{"compound": "GaN", "space_group": "P63mc", "system": "wurtzite structure, in compression along [10-10], other stresses relaxed", "method": "DFT (r2SCAN)", "smallest gallium–nitrogen separation at maximum stress between atoms that were neighbours at zero strain [angstrom]": 1.9, "max. Ga-N interatomic distance at max. stress (zero-strain neighbor list) [angstrom]": 1.95}
{"compound": "gaseous Ga(NH2)2(NMe2)", "method": "PBE0-D3(BJ)", "shortest Ga-N bond in the coordination sphere of the central atom [angstrom]": 1.810, "longest center-to-ligand Ga-N distance [angstrom]": 1.818, "intrinsic atomic orbital charge on the central Ga [e]": 1.02, "QTAIM charge on the central Ga [e]": 1.68}
{"compound": "gaseous Ga(NEtMe)2", "system": "name: bis(ethylmethylamido)gallium", "method": "ωB97X-D3(BJ)", "shortest center-to-ligand Ga-N distance [angstrom]": 1.851, "largest Ga–N separation between centre and ligand [angstrom]": 1.862, "bond angle ∠(N–Ga–N) [degrees]": 115}
{"compound": "gaseous Ga(Me-amd)⁻", "system": "doublet, rearranged, anion of: (N,N'-dimethylacetamidinato)gallium", "method": "ωB97X-D3(BJ)", "remark": "the ion is at best metastable", "minimum internuclear distance r_min(Ga–N) [angstrom]": 2.025}
{"compound": "gaseous Ga(nacnac)3", "system": "nacnac: N,N'-dimethyl-2,4-pentanediiminato", "method": "PBE0-D3(BJ)", "shortest Ga-N bond in the coordination sphere of the central atom [angstrom]": 2.051, "longest center-to-ligand Ga-N distance [angstrom]": 2.104, "intrinsic atomic orbital charge on the central Ga [e]": 0.85, "QTAIM charge on the central Ga [e]": 1.86}